We ran LAK on r2SCAN geometries on a Ga atom (bonded to 5 O; to 4 O without the defect; 2.84 Å from the defect) at an O vacancy (charge +2; the missing O was bonded to 1 In, 1 Ga and 1 Zn; nearest metals In at 2.2 Å, Zn at 2.2 Å, Ga at 2.8 Å, Zn at 3.1 Å and In at 3.5 Å) in amorphous InGaZnO$_{4}$ with a low mass density of 5.24 g cm⁻³ (remark: such values missed their lab check; a learned potential made the glass; includes a lasting rearrangement of the glass) and found that its ⁷¹Ga quadrupolar coupling constant C_Q is -20.7 MHz.